## scandium silver germanide ScAgGe (space group P-62m, #189), (11-21) slab, 2 Ge termination above 2 Sc
DFT-r2SCAN results
work function Φ: 4.31 eV

## lanthanum titanium germanide LaTiGe3 (space group P6_3/mmc, #194), (10-11) slab, 2 Ge termination above Ti and, on the other side, Ge termination above La
DFT-r2SCAN results
γ_avg: 1.29 J/m²
directionally averaged mean tensile surface stress f: 0.7 N/m